First-principles data

β-Si3N4(0001) with 6.0 F and 6.0 NH per nm², reaction Si* + F* + CH3SH(g) → Si(SCH3)* + HF(g) at a top Si atom (originally bonded to 3 N and 1 F), 1.50 nm² cell by rev-vdW-DF2//r2SCAN+rVV10 (remark: not checked against measurements) → reaction energy of the ligand's uptake 0.85 eV
Mo(110) with no preadsorbed species, band of the bend of CH bonded to two C and Mo (mixed with the C-C stretch of CH bonded to two C and Mo; the higher in wavenumber of 2 such; one mode per cell) at the reacting site after the step RuCp2 → Ru(C5H5)* + C5H5*, supercell cross-section 1.1 nm² by r2SCAN+rVV10 (remark: not checked against measurements; the product may have lower forms) → per-cell infrared absorption intensity for light polarized normal to the surface 0.0 km/mol
(11-20) surface of α-AlF3, ligand transfer F* + HI → I* + HF, which hands I to a top Al atom (originally bonded to 5 F), 1.39 nm^2 surface supercell by RPBE//r2SCAN+rVV10 (remark: not checked against measurements) → energy of the lowest-energy bound state located relative to the separated reactants -0.19 eV, ΔE from the most strongly bound state found to the isolated products 0.76 eV
surface reaction SiHI_ads → SiI_ads + H_ads on C54-type TiSi2(131) terminated by both Si and Ti atoms (axis convention a < b < c) by harmonic transition-state theory on r2SCAN+rVV10//rev-vdW-DF2 (remark: the same calculation in rev-vdW-DF2 missed its lab check on barriers) → log10 of the rate constant of the forward reaction in s⁻¹ at 200 °C 9.1, log10 of the rate constant of the forward reaction in s⁻¹ at 300 °C 9.8, log10 of the rate constant of the forward reaction in s⁻¹ at 400 °C 10.3, log10 of the reverse reaction rate per site in s⁻¹ at unit coverages and 300 °C 10.1
amorphous Ga-Zn oxide (Ga:Zn = 1:1), 90 O atoms, defect-free, quenched sample 4 by LAK on r2SCAN geometries (remark: such values missed their lab check; a learned potential made the glass) → mean absolute ¹⁷O NQCC (C_Q) over all O nuclei 3.87 MHz, site-averaged magnitude of the ¹⁷O NMR quadrupolar coupling C_Q (54 sites with 3 metal atoms in the first coordination shell) 4.66 MHz, site-averaged magnitude of the ¹⁷O NMR quadrupolar coupling C_Q (36 sites with 4 metal atoms in the first coordination shell) 2.69 MHz
monoclinic ZrO2 in P2_1/c, No. 14, F incorporated on the O sublattice (F_O), O site with 3 Zr ligands, mean bond length 2.09 Å, net spin moment 0 μB when the charge is +1 and 1 μB when it is 0 by HISS + one-dimensional multiphonon theory with HSE06 coupling (remark: from an extrapolated curve; near or past the s-wave limit, so it only shows fast capture; such values missed their lab check badly, and real capture can be far faster) → direct MPE electron capture cross section at 300 K (initial charge +1) 1e-13 cm²
amorphous 2:1:3 indium-gallium-zinc oxide, Zn atom (bonded to 4 O; 2.80 Å from the defect) at an O vacancy (charge +2; the missing O was bonded to 2 In and 1 Zn; nearest metals In at 2.3 Å, In at 2.5 Å, Zn at 2.8 Å, Ga at 2.9 Å and Ga at 3.0 Å) by DFT-r2SCAN (remark: not checked against measurements; a learned potential made the glass; without the cell's charged background, about 0.2 eV higher per unit of positive charge; with the core hole its sign may differ) → Zn 1s binding energy shift in the initial-state approximation, relative to the Zn mean in the pristine film 0.65 eV, initial-state Zn 1s core-level shift (CLS) from the same atom's binding energy in the pristine structure 0.16 eV
HfO2 in Pca21, C on O's site next to N on O's site, charge 0, spin 1/2, on the O site with 4 Hf at a mean 2.18 Å and the O site with 4 Hf at a mean 2.18 Å, about C1 symmetry, nucleus: Hf with 6 O at 2.03 to 2.38 Å and 1 C at 2.57 Å, 2.57 Å from the atom with the most spin by DFT-HSE06 (remark: the electron may be partly the host's own; the isotropic part lacks core polarization) → A_iso(¹⁷⁷Hf) 36.1 MHz, ¹⁷⁷Hf anisotropic hyperfine parameter b (A∥ = a + 2b) 6.52 MHz
α-Al2O3, vanadium in an interstitial position, most stable configuration on the diffusion path by DFT-HSE06 (remark: not checked against measurements) → relaxation volume for q = +2, EF at the VBM 14.0 Å³, defect relaxation volume in charge state +2 at EF = E_CBM 30.4 Å³
3C-GaP, Nb incorporated on the Ga sublattice (Nb_Ga), charge +1, spin 1/2, about D2d symmetry, nucleus: Nb with 4 P at 2.42 Å, part of the defect and with the most spin by DFT-HSE06 (remark: transition-metal guests' couplings missed their lab check; much of the isotropic part may be the PAW potential's error; the PAW potential put a test molecule's isotropic part far off; the orbital term is left out, and may be large) → smallest-magnitude principal value of the ⁹³Nb hyperfine tensor -12.5 MHz, ⁹³Nb principal hyperfine coupling constant of intermediate magnitude -12.5 MHz, largest-magnitude ⁹³Nb A-tensor eigenvalue -226 MHz, core-polarisation (CP) term in the isotropic HFCC of niobium-93 -37.4 MHz
Ru-Al compound RuAl in Pm-3m, No. 221, atomic N adsorbate on the (110)-oriented surface, step-site N bonded to 1 edge Ru, non-reconstructed (5 4 -1) slab, steps ∥ [1-11], 10.9 Å terraces, 10.3 Å of step per adsorbate by DFT-PBEsol (remark: not checked against measurements; on a coarse k-mesh; may be a saddle) → E − E(most stable step site) 1.50 eV
pristine AlN (10-10) facet, C atom (in C10H24N3W; bonded to N and 3 C; one of 2 alike) of reacted W(NtBu)2(NMe2)2 (split into C10H24N3W (on Al and N) and C2H6N (on Al)), 0.59 nm⁻² coverage by r2SCAN+rVV10 (remark: other products may be lower) → internuclear distance of the carbon-nitrogen bond 1.48 Å, lower end of the C–C bond-length range 1.52 Å, C-C bond length (max) 1.54 Å, Δz above the uppermost heavy atom of the adsorbate-free surface 3.0 Å